At the DFT (r2SCAN) level, Y3Co4B4C3 (I4/mmm) shows a states at the Fermi level per eV per atom of its element (Y 4d) of 0.20, a states at the Fermi level per eV per atom of its element (Co 3d) of 1.01, a states at the Fermi level per eV per atom of its element (B 2p) of 0.11 and a states at the Fermi level per eV per atom of its element (C 2p) of 0.21.
At the DFT (r2SCAN) level, YMg2GeN (P4/mmm) shows a states at the Fermi level per eV per atom of its element (Y 4d) of 0.038, a states at the Fermi level per eV per atom of its element (Ge 4s) of 0.003, a states at the Fermi level per eV per atom of its element (Ge 4p) of 0.11 and a states at the Fermi level per eV per atom of its element (N 2p) of 0.005.
At the DFT (r2SCAN) level, ScMnRh2 (P4/mmm) shows a states at the Fermi level per eV per atom of its element (Sc 3d) of 0.28, a states at the Fermi level per eV per atom of its element (Mn 3d) of 0.25 and a states at the Fermi level per eV per atom of its element (Rh 4d) of 0.20.
At the DFT (r2SCAN) level, SrFeNiP2 (I-4m2) shows a states at the Fermi level per eV per atom of its element (Sr 4d) of 0.21, a states at the Fermi level per eV per atom of its element (Fe 3d) of 0.49, a states at the Fermi level per eV per atom of its element (Ni 3d) of 0.46 and a states at the Fermi level per eV per atom of its element (P 3p) of 0.29.
According to DFT (r2SCAN), HfZr2NiRu2Al3 (Amm2) has a states at the Fermi level per eV per atom of its element (Hf 5d) of 0.59, a states at the Fermi level per eV per atom of its element (Zr 4d) of 0.65, a states at the Fermi level per eV per atom of its element (Ni 3d) of 0.49, a states at the Fermi level per eV per atom of its element (Ru 4d) of 0.56 and a states at the Fermi level per eV per atom of its element (Al 3p) of 0.48.
At the DFT (r2SCAN) level, CaCu5-type ThCo5 shows a states at the Fermi level per eV per atom of its element (Th 6d) of 0.41, a states at the Fermi level per eV per atom of its element (Th 5f) of 0.19 and a states at the Fermi level per eV per atom of its element (Co 3d) of 0.89.
At the DFT (r2SCAN) level, Li15Au4 (I-43d) shows a states at the Fermi level per eV per atom of its element (Au 5d) of 0.032.
At the DFT (r2SCAN) level, Ti2NbBi (P4/mmm) shows a states at the Fermi level per eV per atom of its element (Ti 3d) of 0.94, a states at the Fermi level per eV per atom of its element (Nb 4d) of 0.42, a states at the Fermi level per eV per atom of its element (Bi 6s) of 0.022 and a states at the Fermi level per eV per atom of its element (Bi 6p) of 0.16.
According to DFT (r2SCAN), NbNiRhCu (I-4m2) has a states at the Fermi level per eV per atom of its element (Nb 4d) of 0.67, a states at the Fermi level per eV per atom of its element (Ni 3d) of 0.39, a states at the Fermi level per eV per atom of its element (Rh 4d) of 0.34 and a states at the Fermi level per eV per atom of its element (Cu 3d) of 0.14.
At the DFT (r2SCAN) level, Sr2Ir2Zn3Ga (Cm) shows a states at the Fermi level per eV per atom of its element (Sr 4d) of 0.51, a states at the Fermi level per eV per atom of its element (Ir 5d) of 0.51, a states at the Fermi level per eV per atom of its element (Zn 3d) of 0.013, a states at the Fermi level per eV per atom of its element (Ga 4s) of 0.058 and a states at the Fermi level per eV per atom of its element (Ga 4p) of 0.63.
According to DFT (r2SCAN), Ir2TaIn (P4/mmm) has a states at the Fermi level per eV per atom of its element (Ir 5d) of 0.37, a states at the Fermi level per eV per atom of its element (Ta 5d) of 1.01, a states at the Fermi level per eV per atom of its element (In 5s) of 0.027 and a states at the Fermi level per eV per atom of its element (In 5p) of 0.092.
At the DFT (r2SCAN) level, HfZr6Ti2 (P6/mmm) shows a states at the Fermi level per eV per atom of its element (Hf 5d) of 0.85, a states at the Fermi level per eV per atom of its element (Zr 4d) of 0.55 and a states at the Fermi level per eV per atom of its element (Ti 3d) of 1.50.